Crystal & Space group & Theory & ε$_{∞}$ & Refraction index & n$_{max}$ − n$_{min}$ & Reflectance in the transparent region below the gap & α$_{e}$ [Å³ per formula unit] \\
\hline
Sr$_{2}$PdHfO$_{6}$ & P2$_{1}$/c, #14 & HSE & 5.32 & 2.31 & 0.006 & 0.156 & 18.1 \\